Computed values

* orthorhombic HfMo2O8: DFT (PBEsol) cell volume per atom 17.8 Å3/atom
* SrSbO2Cl(100) surface [No. 63], 8.5-Å-thick slab: r2SCAN meta-GGA E_vac − E_CBM 3.92 eV
* TiNi5Si [P4/mmm], Fe substituting for Ni (12-fold site), 1 in 20: r2SCAN meta-GGA a-axis length 3.597 Å, c lattice constant 6.325 Å, ⟨d⟩ from the doped site to its 12 NNs 2.529 Å, lattice volume change on a per-atom basis -0.141 %
* barium yttrium oxide (BaY2O4) [No. 227], neutral O-site vacancy (VO), 28-atom supercell: r2SCAN meta-GGA calculated widest gap in the density of states around EF 2.771 eV, calculated ε(lowest unoccupied) − ε(highest occupied) 1.117 eV